First-principles data

Calculations on a Te_As-V_Al pair in zinc-blende AlAs (F-43m, No. 216) (in its lowest form at each charge) with HSE06 (remark: the spin is unsure; it may have changed its form; not checked against measurements) yield a charge transition level ε(0/-1) relative to the VBM at -2% biaxial strain in the (001) plane, most favorable defect orientation of 0.668 eV.
Calculations on a Zn_Si-F_i pair in diamond cubic Si (Fd-3m, No. 227) (in its lowest form at each charge) with HSE06 (remark: the spin is unsure; it may have changed its form; a charge isn't stable at this strain) yield a charge transition level ε(+1/0) relative to the VBM at -2% biaxial strain in the (001) plane, most favorable defect orientation of -0.011 eV and a charge transition level ε(+1/0) relative to the VBM at +2% biaxial strain in the (001) plane, most favorable defect orientation of -0.079 eV.